Simulation summary

1. individual P atom on the (110) surface of Cu: PBEsol (remark: the same calculation in r2SCAN+rVV10 missed its lab check on barriers) minimum activation energy for surface diffusion by hopping 0.414 eV, hopping diffusion barrier along the second easiest direction 1.696 eV